First-principles data

Task: estimate the PBE result for Sn₂Ge₂SeS₂Te (No. 6) (ordered, space group Pm, 44% unlike pairs) (remark: doubtful: it includes the strain energy of another functional's geometry).
Answer: energy per atom referenced to the Pm-ordered phase with 67% unlike pairs 3.481 meV atom⁻¹